Simulation summary

According to LAK on r2SCAN geometries, an O atom (bonded to 1 In, 1 Ga and 2 Zn; to 1 In, 1 Ga and 1 Zn without the defect; 3.62 Å from the defect) at an O vacancy (charge 0; the missing O was bonded to 1 In, 1 Ga and 1 Zn; nearest metals In at 1.8 Å, Zn at 1.9 Å, Ga at 2.3 Å, In at 2.9 Å and In at 3.5 Å) in amorphous form of InGaZnO4 (remark: such values missed their lab check; a learned potential made the glass) has a ¹⁷O NMR quadrupolar coupling parameter C_Q of -2.19 MHz.